Simulation summary

rev-vdW-DF2 gives solid Pr(diglyme)(hfac)3 (molecular crystal, space group P21/c, 4 formula units per primitive cell, an ordered model of a disordered crystal) a dens. of 1.973 g cm⁻³ and a lattice parameter (unique axis) of 15.430 Å.
r²SCAN predicts that Al(Si)–Si(N) in beta-trisilicon tetranitride (space group P6_3/m) (in its lowest form at each charge) (remark: the pair may not be bound; its two charges lie on unlike sites or axes; not checked against measurements) has a charge-state transition level (0/2−) referenced to the VBM of 3.03 eV, a ∂(ε(0/-2) − E_VBM)/∂P of -12 meV/GPa and a ∂(E_CBM − ε(0/-2))/∂P of 27 meV/GPa.
r2SCAN ΔSCF on HSE06 geometries gives a Zn atom (bonded to 4 O at 1.98 to 2.22 Å; 2.5 Å from the defect's centre; 1.2 Å into the amorphous Al2O3 from the interface) at N on O's site with added H (charge +5; spin moment 1 μB; 1.1 Å into the amorphous InGaZn4O7 from the interface) in a stack of amorphous InGaZn4O7 capped with amorphous Al2O3 (remark: atoms' shifts narrowly missed their lab check; one small model of the interface; the mean of any spin-split line; includes a wider rearrangement of the stack; atoms move off their sites) a Zn 2p binding energy shift with respect to the same atom without the defect of 2.08 eV.
rev-vdW-DF2 predicts that the AbC AbC → AbC BcA sliding path of parallel bilayer MgCl2 (sites lettered from the bottom, anions in capitals) (remark: not checked against measurements) has an in-plane lattice constant held at the single-layer value of 3.633 Å and a maximum interlayer shear stress for sliding out of AbC AbC stacking of 204 MPa.
r²SCAN gives an H atom (neighbours In at 1.78 Å (which has 4 O), Zn at 1.88 Å (4 O); nearest O at 2.44 and 2.65 Å) at an O vacancy holding one H (charge 0; as H on metal; the missing O was bonded to 2 In and 2 Zn; nearest metals In at 2.0 Å, Zn at 2.2 Å, Zn at 2.2 Å, In at 2.2 Å and Ga at 2.7 Å) in amorphous InGaZnO4 with a low mass density of 5.24 g cm⁻³ (remark: not checked against measurements; a learned potential made the glass; it may ionize in a larger cell; this form is never the stable one in HSE06) a one-third of the trace of the ¹H hyperfine tensor of 23.6 MHz, a smallest-magnitude eigenvalue of the ¹H hyperfine matrix of 20.6 MHz, a principal ¹H hyperfine coupling constant of intermediate magnitude of 21.4 MHz and a principal ¹H hyperfine coupling constant of greatest magnitude of 28.7 MHz.
HSE gives a C vacancy near the Al2O3/4H-SiC(0001) interface (1.4 Å into the 4H-SiC from interface 1, the Si face, (0001), of 4H-SiC against Al2O3, at a site bonded to 4 Si) (remark: one site in one model) a total spin moment in charge state -2 of 0.00 μB and a minimum silicon–silicon separation across the vacancy in the -2 charge state of 2.36 Å.
optB88-vdW//rev-vdW-DF2 predicts that the reaction Ir(MeCp)(chd)* → Ir(chd)* + (MeCp)* on Ir(211) precovered with 7.7 O per nm² (1.82 nm² cell, chd: 1,3-cyclohexadiene) (remark: the same calculation in rev-vdW-DF2 missed its lab check on clean surfaces' barriers; it binds differently on the clean surface) has an E_TS(covered) − E_TS(clean), both relative to the gas phase of 1.53 eV.
RPBE//rev-vdW-DF2 gives Al(dmap)(CH3)2 adsorbed on Al-terminated Ni2Al3(10-11) (dmap: 1-dimethylamino-2-propoxide) (remark: the same calculation in rev-vdW-DF2 missed its lab check) a binding energy to the surface (negative if bound) of -0.26 eV and a formation energy relative to Al(s), CH4(g), H2O(g), NH3(g) and H2(g) of 5.54 eV.
HSE06 on r2SCAN+rVV10 geometries predicts that perovskite-type SrZrO3 in which indium replaces 1 of the zirconium atoms and fluorine replaces 1 of the oxygen atoms in 8 formula units (lowest arrangement found, stress-free, space group P1) (remark: not checked against measurements) has a theoretical electronic band gap of 5.1 eV.
DD-RSH-CAM gives the point defect C(i) in rhombohedral dibismuth triselenide (remark: a lower state may be missing; spin-orbit coupling matters here, and is left out; this method missed its lab check) a charge-state transition level (4+/3+) referenced to the VBM of 0.45 eV, a charge-state transition level (4+/3+) under the CBM of 0.30 eV, a charge-state transition level (3+/0) referenced to the VBM of 0.54 eV and a charge-state transition level (3+/0) under the CBM of 0.21 eV.
HSE predicts that the point defect Co(Zn) in zincite (zinc monoxide) (net spin 4 μB at charge +1 and 3 μB at charge 0) has a charge-state transition level (+/0) referenced to the VBM of 1.10 eV and a charge-state transition level (+/0) under the CBM of 1.45 eV.
r2SCAN+rVV10//rev-vdW-DF2 predicts that the SiH4* → SiH3* + H* step on a CoSi(100) slab with Co/Si termination and 1.3 iPr-amd per nm² already adsorbed (1.56 nm² cell, iPr-amd: N,N'-diisopropylacetamidinate) (remark: the same calculation in rev-vdW-DF2 missed its lab check on clean surfaces' barriers; the saddle has no imaginary mode on a rigid slab; the saddle is mainly another motion than the bond's breaking; the slab's lower magnetic state isn't used; the clean surface's value is doubtful; the clean surface's cell may differ in width) has an E_TS(covered) − E_TS(clean), both relative to the gas phase of -0.13 eV.